DFT results

A surface Ir atom (bonded to 9 Ir, and to Si of the adsorbate; 0.1 Å above the adsorbate-free surface's top heavy atom) beside reacted SiH2(NHtBu)2 (split into C8H20N2Si (on Ir) and 2 × H (on Ir)) on clean (111) surface of iridium (adsorbed at an areal density of 0.63/nm²) was studied in r²SCAN ΔSCF on r²SCAN+rVV10 geometries (remark: its lab check passed, but had no case like this; other products may be lower), where its core-level Ir 4f7/2 binding energy (from the Fermi level, calibrated to one measured line) equals 60.43 eV, its core-level Ir 4f7/2 binding-energy shift (relative to the substrate's own line) equals -0.38 eV, its initial-state part of the Ir 4f7/2 shift (relative to the substrate's own line) equals -0.54 eV and its final-state (screening) part of the Ir 4f7/2 shift (relative to the substrate's own line) equals 0.16 eV.